Calculated properties

Crystal	Case	Method	Remark	¹⁷O quadrupole coupling constant (C_Q) [MHz]
InGaZnO4 (amorphous, low density, 5.24 g/cm³)	O atom (bonded to 1 Ga and 2 Zn at 1.81 to 1.95 Å), quenched sample no. 6, free of defects	r2SCAN with semicore states	such values missed their lab check; a learned potential made the glass; the sign means little, as η is near 1	4.08